{"compound": "LaH₂F", "space_group": "P6/mmm", "system": "+1.6% strain applied along the [112̄0] axis", "method": "SevenNet-0 (machine-learned potential)", "remark": "without LO-TO splitting", "highest phonon wavenumber at q = 0 (without LO–TO splitting) [1/cm]": 1184}
{"compound": "AlBNAs", "space_group": "R3m", "system": "(101̄0) plane strained biaxially by -2.25%", "method": "PBEsol", "remark": "without LO-TO splitting", "highest phonon wavenumber at q = 0 (without LO–TO splitting) [1/cm]": 891}
{"compound": "ordered Mg₀.₅Zn₀.₅O", "space_group": "P6̄m2", "system": "+1.6% strain along [0001], no Poisson relaxation", "method": "rigid-ion Morse (force field)", "remark": "without LO-TO splitting", "highest phonon wavenumber at q = 0 (without LO–TO splitting) [1/cm]": 606}
{"compound": "Li₂CdPd", "space_group": "Fm3̄m", "method": "PBE", "remark": "without LO-TO splitting", "highest phonon wavenumber at q = 0 (without LO–TO splitting) [1/cm]": 435}